Calculated properties

- triclinic Mo4BaO8 in P-1, triclinic: r²SCAN ρ_calc 5.77 g/cm^3, formation energy ΔEcp relative to the most competing phases 4 meV per atom, cohesive energy 5.89 eV atom⁻¹
- TlBi in P4/mmm: r2SCAN+rVV10 ρ_calc 11.10 g/cm^3, formation energy ΔEcp relative to the most competing phases 31 meV per atom, cohesive energy 2.44 eV atom⁻¹, D(EF) 0.51 per eV per atom
- tetragonal TcLaO5 in P4/nmm, tetragonal: r²SCAN ρ_calc 4.26 g/cm^3, formation energy ΔEcp relative to the most competing phases 25 meV per atom, cohesive energy 5.78 eV atom⁻¹
- cubic IrRhP in F-43m, cubic: r²SCAN ρ_calc 12.84 g/cm^3, formation energy ΔEcp relative to the most competing phases -5 meV per atom, cohesive energy 5.98 eV atom⁻¹, D(EF) 0.27 per eV per atom
- rock-salt stannous selenide in Fm-3m, cubic: r2SCAN+rVV10 ρ_calc 6.13 g/cm^3, formation energy ΔEcp relative to the most competing phases 40 meV per atom, cohesive energy 3.52 eV atom⁻¹, D(EF) 0.01 per eV per atom; vs expt.: SnSe (Pnma): density 6.18 g/cm³ (theoretical (fully dense) density), cohesive energy 619 kJ/mol (heats of formation)
- rhombohedral Zn17Na2 in R-3m, rhombohedral: r²SCAN ρ_calc 6.44 g/cm^3, formation energy ΔEcp relative to the most competing phases 46 meV per atom, cohesive energy 1.47 eV atom⁻¹, D(EF) 0.26 per eV per atom
- orthorhombic PdCuO2 in Pmmm, orthorhombic: r²SCAN ρ_calc 7.19 g/cm^3, formation energy ΔEcp relative to the most competing phases 47 meV per atom, cohesive energy 4.08 eV atom⁻¹, D(EF) 0.28 per eV per atom
- rhombohedral PtMgF6 in R-3, rhombohedral: r²SCAN ρ_calc 5.65 g/cm^3, formation energy ΔEcp relative to the most competing phases -85 meV per atom, cohesive energy 4.01 eV atom⁻¹
- monoclinic ScBiCl6 in C2, monoclinic: r²SCAN ρ_calc 3.19 g/cm^3, formation energy ΔEcp relative to the most competing phases 0 meV per atom, cohesive energy 3.56 eV atom⁻¹
- orthorhombic InKGe3Si2 in Cmc21, orthorhombic: r²SCAN ρ_calc 4.35 g/cm^3, formation energy ΔEcp relative to the most competing phases 74 meV per atom, cohesive energy 3.52 eV atom⁻¹
- hexagonal GaNi3Ge2 in P6/mmm, hexagonal: r²SCAN ρ_calc 7.82 g/cm^3, cohesive energy 4.40 eV atom⁻¹, D(EF) 0.34 per eV per atom
- Mg3NiO4 in R-3m: r2SCAN+U+rVV10 ρ_calc 4.42 g/cm^3, formation energy ΔEcp relative to the most competing phases 12 meV per atom
- TaOBr3 in P21/m: r2SCAN+rVV10 ρ_calc 5.12 g/cm^3, formation energy ΔEcp relative to the most competing phases 50 meV per atom, cohesive energy 4.73 eV atom⁻¹
- cubic Os6La4O19 in I23, cubic: r²SCAN ρ_calc 8.97 g/cm^3, formation energy ΔEcp relative to the most competing phases -27 meV per atom, cohesive energy 6.18 eV atom⁻¹, D(EF) 0.03 per eV per atom
- Ti2Nb3Co4CuGe5 in C2: r²SCAN ρ_calc 7.58 g/cm^3, formation energy ΔEcp relative to the most competing phases 18 meV per atom, cohesive energy 5.22 eV atom⁻¹
- GaTi2N MAX phase: GGA-PBEsol ρ_calc 5.88 g/cm^3, formation energy ΔEcp relative to the most competing phases -55 meV per atom, D(EF) 0.41 per eV per atom; vs expt.: density 5.75 g/cm³ (theoretical density from lattice parameters)
- trigonal MoB2S4 in P3m1, trigonal: r2SCAN+rVV10 ρ_calc 3.74 g/cm^3, formation energy ΔEcp relative to the most competing phases 14 meV per atom, cohesive energy 5.11 eV atom⁻¹
- BaCu2Sb4 in Fddd: r2SCAN+rVV10 ρ_calc 6.25 g/cm^3, formation energy ΔEcp relative to the most competing phases 98 meV per atom, cohesive energy 3.40 eV atom⁻¹, D(EF) 0.29 per eV per atom
- LaGaO3 in Pm-3m: r²SCAN ρ_calc 7.30 g/cm^3, cohesive energy 5.98 eV atom⁻¹; vs expt.: LaGaO3 (perovskite, Pnma): density 7.208 g/cm³ (from unit-cell volume)
- hexagonal Li2O2 in P63/mmc: r²SCAN ρ_calc 2.39 g/cm^3, formation energy ΔEcp relative to the most competing phases -34 meV per atom, cohesive energy 3.74 eV atom⁻¹; vs expt.: density 2.36 g/cm³ (hexagonal)
- MgN2 in R-3m: vdW-DF3-opt2 ρ_calc 2.81 g/cm^3, formation energy ΔEcp relative to the most competing phases 156 meV per atom, D(EF) 0.32 per eV per atom
- hexagonal Sc3N2S in P63/mmc, hexagonal: r²SCAN ρ_calc 4.05 g/cm^3, formation energy ΔEcp relative to the most competing phases 21 meV per atom, cohesive energy 6.24 eV atom⁻¹, D(EF) 0.21 per eV per atom
- monoclinic AuBiO2 in P21/m, monoclinic: r²SCAN ρ_calc 10.36 g/cm^3, cohesive energy 3.63 eV atom⁻¹
- H2Se4O9 in P1: r2SCAN+rVV10 ρ_calc 3.71 g/cm^3, formation energy ΔEcp relative to the most competing phases 28 meV per atom, cohesive energy 3.51 eV atom⁻¹
- cubic AlRhNb6 in Pm-3, cubic: r²SCAN ρ_calc 8.31 g/cm^3, formation energy ΔEcp relative to the most competing phases 11 meV per atom, D(EF) 0.95 per eV per atom
- tetragonal Al2ReMoSi2 in P4mm, tetragonal: r²SCAN ρ_calc 7.83 g/cm^3, formation energy ΔEcp relative to the most competing phases 51 meV per atom, cohesive energy 5.37 eV atom⁻¹, D(EF) 0.47 per eV per atom
- Ag2In2TeS3 in C2: r2SCAN+rVV10 ρ_calc 5.29 g/cm^3, formation energy ΔEcp relative to the most competing phases 43 meV per atom, cohesive energy 3.40 eV atom⁻¹
- tetragonal Hf4Zn4Hg2Ba7O21 in I-4m2, tetragonal: r²SCAN ρ_calc 7.48 g/cm^3, formation energy ΔEcp relative to the most competing phases 130 meV per atom, cohesive energy 5.46 eV atom⁻¹
- orthorhombic Pd2P3S in Pbcn, orthorhombic: r2SCAN+rVV10 ρ_calc 5.37 g/cm^3, formation energy ΔEcp relative to the most competing phases 9 meV per atom, cohesive energy 4.26 eV atom⁻¹
- Y2ZrNb2B10 in P6mm: r²SCAN ρ_calc 5.99 g/cm^3, formation energy ΔEcp relative to the most competing phases 10 meV per atom, cohesive energy 6.75 eV atom⁻¹, D(EF) 0.14 per eV per atom
- monoclinic gadolinium orthoborate in C2/c, monoclinic: r²SCAN ρ_calc 6.34 g/cm^3, formation energy ΔEcp relative to the most competing phases -76 meV per atom, cohesive energy 7.06 eV atom⁻¹
- hexagonal GaInAc in P63mc, hexagonal: r2SCAN+rVV10 ρ_calc 7.92 g/cm^3, formation energy ΔEcp relative to the most competing phases 26 meV per atom, cohesive energy 3.84 eV atom⁻¹, D(EF) 0.50 per eV per atom